1. Y₈C₃NS₄ in R3̄m: DFT-r2SCAN free-carrier plasma frequency 3.12 eV, √⟨v_F²⟩ 7.01 ×10⁵ m/s, λ × ρ0 35.8 ×10⁻¹⁶ Ω m², minimum plasma energy ħω_p 2.97 eV, maximum plasma frequency 3.19 eV, product of bulk resistivity and mean free path (ρ0λ) along the optimal axis 34.6 ×10⁻¹⁶ Ω m²
2. SrZnIn3 in I4mm: DFT-r2SCAN free-carrier plasma frequency 4.76 eV, √⟨v_F²⟩ 9.71 ×10⁵ m/s, λ × ρ0 22.5 ×10⁻¹⁶ Ω m², minimum plasma energy ħω_p 2.80 eV, maximum plasma frequency 5.48 eV, product of bulk resistivity and mean free path (ρ0λ) along the optimal axis 17.6 ×10⁻¹⁶ Ω m²